Simulation summary

| Crystal | Symmetry | Method | Result |
|---|---|---|---|
| tetragonal La2CuZn3Ga4 | P-4m2, No. 115 | r²SCAN | colour CIELAB (L*) 79; colour CIELAB (a*) 1; colour CIELAB (b*) 1; colour CIELAB (C*) 1 |
| MgNi3In2 | Cmmm | r²SCAN | unscreened plasma energy of free electrons 5.89 eV; least unscreened plasma energy over polarisations 5.58 eV; lowest plasmon 12.66 eV; plasmonic quality −ε1/ε2 at 633 nm 0.17; sunlight absorbed by an opaque piece 41 %; daylight through a 10 nm film 42 % |
| Ti6TaMo2 | C2/m | r²SCAN | states at the Fermi level per eV per atom of its element (Ti 3d) 1.17; states at the Fermi level per eV per atom of its element (Ta 5d) 0.77; states at the Fermi level per eV per atom of its element (Mo 4d) 0.47 |
| monoclinic C2H3CuN4S | P2_1/c, No. 14 | r2SCAN+rVV10 | shear modulus 13.5 GPa; Young's modulus 34.7 GPa; Poisson ratio 0.29; density 2.63 g/cm³; hydrostatic bulk modulus 25.2 GPa; universal anisotropy index 3.1 |
| TlHgF6 | P-1 | r2SCAN+rVV10 | electron density of states mass 12 m_e; effective density of conduction states at 300 K 1.1e+21 per cm³; distance to the next conduction band of its spin 2.03 eV; hole mass 7.4 m_e; hole density of states mass 11 m_e; effective density of valence states at 300 K 8.9e+20 per cm³ |
| orthorhombic MgRuSn | Imma, No. 74 | r²SCAN | interband ε2 (0.5 eV) 76; interband ε2 (0.75 eV) 22; interband ε2 (1 eV) 11; interband ε2 (1.25 eV) 11; interband ε2 (1.5 eV) 11; interband ε2 (2 eV) 9.2 |
| tetragonal LaAu2Zn4 | P4_2/mnm, No. 136 | r²SCAN | states at the Fermi level per eV per atom of its element (La 5d) 0.78; states at the Fermi level per eV per atom of its element (La 4f) 0.070; states at the Fermi level per eV per atom of its element (Au 5d) 0.043; states at the Fermi level per eV per atom of its element (Zn 3d) 0.005 |
| tetragonal Ir2InB2 | I4/mmm, No. 139 | r²SCAN | interband ε2 (3 eV) 16; interband ε2 (5 eV) 14 |